Task: estimate the scalar-relativistic r²SCAN result for an isolated neutral Ca–Ta atom pair (pair potential normalized to the Coulomb repulsion of the bare nuclei, lowest electronic state obtained) (remark: not checked against measurements; lacks spin-orbit coupling, which matters here).
Answer: screening function (1.6 Å apart) 0.000778, screening function (1.8 Å apart) 0.000326, screening function (2 Å apart) 0.000104, screening function (2.2 Å apart) -1.59e-05 and screening function (2.4 Å apart) -8.63e-05

Task: estimate the scalar-relativistic r²SCAN result for an isolated neutral Ca–Bi atom pair (pair potential normalized to the Coulomb repulsion of the bare nuclei, lowest electronic state obtained) (remark: not checked against measurements; lacks spin-orbit coupling, which matters here).
Answer: screening function (1.8 Å apart) 0.000762, screening function (2 Å apart) 0.000362, screening function (2.2 Å apart) 0.000134, screening function (2.4 Å apart) -2.92e-06 and screening function (2.6 Å apart) -9.5e-05

Q: What does scalar-relativistic r²SCAN give for an isolated neutral P–Sn atom pair (pair potential normalized to the Coulomb repulsion of the bare nuclei, lowest electronic state obtained) (remark: not checked against measurements)?
A: The screening function (2 Å apart) is -0.000363 and the screening function (2.2 Å apart) is -0.000551.

Q: What does scalar-relativistic r²SCAN give for an isolated pair of neutral P and Fe atoms (lowest electronic state found, the interaction energy over the bare nuclei's repulsion) (remark: not checked against measurements)?
A: The screening function (0.5 Å apart) is 0.0697, the screening function (0.6 Å apart) is 0.0485, the screening function (0.7 Å apart) is 0.0338, the screening function (0.8 Å apart) is 0.0224, the screening function (0.9 Å apart) is 0.0147 and the screening function (1 Å apart) is 0.00983.

Task: estimate the scalar-relativistic r²SCAN result for an isolated pair of neutral Na and Tc atoms (lowest electronic state found, the interaction energy over the bare nuclei's repulsion) (remark: not checked against measurements).
Answer: screening function (0.2 Å apart) 0.260, screening function (0.25 Å apart) 0.201, screening function (0.3 Å apart) 0.157, screening function (0.35 Å apart) 0.125, screening function (0.4 Å apart) 0.103 and screening function (0.45 Å apart) 0.0849

Task: estimate the scalar-relativistic r²SCAN result for an isolated neutral Ca–Re atom pair (pair potential normalized to the Coulomb repulsion of the bare nuclei, lowest electronic state obtained) (remark: not checked against measurements; lacks spin-orbit coupling, which matters here).
Answer: screening function (1 Å apart) 0.00641, screening function (1.1 Å apart) 0.00443, screening function (1.2 Å apart) 0.00307, screening function (1.3 Å apart) 0.00209, screening function (1.4 Å apart) 0.00139 and screening function (1.5 Å apart) 0.000897

Q: What does scalar-relativistic r²SCAN give for an isolated pair of neutral Cu and Mo atoms (lowest electronic state found, the interaction energy over the bare nuclei's repulsion) (remark: not checked against measurements)?
A: The screening function (2.2 Å apart) is -0.000175.

Q: What does scalar-relativistic r²SCAN give for an isolated pair of neutral Cr and Re atoms (lowest electronic state found, the interaction energy over the bare nuclei's repulsion) (remark: not checked against measurements; lacks spin-orbit coupling, which matters here)?
A: The screening function (1.6 Å apart) is 0.000108, the screening function (1.8 Å apart) is -5.59e-05 and the screening function (2 Å apart) is -0.000114.

Q: What does scalar-relativistic r²SCAN give for an isolated neutral P–K atom pair (pair potential normalized to the Coulomb repulsion of the bare nuclei, lowest electronic state obtained) (remark: not checked against measurements)?
A: The screening function (1.6 Å apart) is 0.00268, the screening function (1.8 Å apart) is 0.00150, the screening function (2 Å apart) is 0.000878, the screening function (2.2 Å apart) is 0.000158, the screening function (2.4 Å apart) is -0.000337 and the screening function (2.6 Å apart) is -0.000620.

Q: What does scalar-relativistic r²SCAN give for an isolated neutral Ge–Br atom pair (pair potential normalized to the Coulomb repulsion of the bare nuclei, lowest electronic state obtained) (remark: not checked against measurements)?
A: The screening function (1.2 Å apart) is 0.00390, the screening function (1.3 Å apart) is 0.00270, the screening function (1.4 Å apart) is 0.00180, the screening function (1.5 Å apart) is 0.00112, the screening function (1.6 Å apart) is 0.000623 and the screening function (1.8 Å apart) is -1.53e-05.

Task: estimate the scalar-relativistic r²SCAN result for an isolated neutral F–Ga atom pair (pair potential normalized to the Coulomb repulsion of the bare nuclei, lowest electronic state obtained) (remark: not checked against measurements).
Answer: screening function (0.45 Å apart) 0.0839, screening function (0.5 Å apart) 0.0678, screening function (0.6 Å apart) 0.0457, screening function (0.7 Å apart) 0.0318, screening function (0.8 Å apart) 0.0221 and screening function (0.9 Å apart) 0.0145

Task: estimate the scalar-relativistic r²SCAN result for an isolated pair of neutral Ar and Hg atoms (lowest electronic state found, the interaction energy over the bare nuclei's repulsion) (remark: not checked against measurements).
Answer: screening function (3.5 Å apart) 9.47e-07

Q: What does scalar-relativistic r²SCAN give for an isolated neutral Nb–Xe atom pair (pair potential normalized to the Coulomb repulsion of the bare nuclei, lowest electronic state obtained) (remark: not checked against measurements)?
A: The screening function (1.4 Å apart) is 0.00274, the screening function (1.5 Å apart) is 0.00203, the screening function (1.6 Å apart) is 0.00149, the screening function (1.8 Å apart) is 0.000789, the screening function (2 Å apart) is 0.000396 and the screening function (2.2 Å apart) is 0.000182.

Task: estimate the scalar-relativistic r²SCAN result for an isolated pair of neutral P and Ba atoms (lowest electronic state found, the interaction energy over the bare nuclei's repulsion) (remark: not checked against measurements).
Answer: screening function (2 Å apart) 5.8e-05, screening function (2.2 Å apart) -0.000293 and screening function (2.4 Å apart) -0.000465

Q: What does scalar-relativistic r²SCAN give for an isolated pair of neutral He and Kr atoms (lowest electronic state found, the interaction energy over the bare nuclei's repulsion) (remark: this method missed its lab check on noble gases' repulsion below 80 eV)?
A: The screening function (0.7 Å apart) is 0.0494, the screening function (0.8 Å apart) is 0.0377, the screening function (0.9 Å apart) is 0.0301, the screening function (1 Å apart) is 0.0246, the screening function (1.1 Å apart) is 0.0200 and the screening function (1.2 Å apart) is 0.0161.

Q: What does scalar-relativistic r²SCAN give for an isolated pair of neutral C and Ni atoms (lowest electronic state found, the interaction energy over the bare nuclei's repulsion) (remark: not checked against measurements)?
A: The screening function (0.35 Å apart) is 0.137, the screening function (0.4 Å apart) is 0.112, the screening function (0.45 Å apart) is 0.0908, the screening function (0.5 Å apart) is 0.0727, the screening function (0.6 Å apart) is 0.0446 and the screening function (0.7 Å apart) is 0.0271.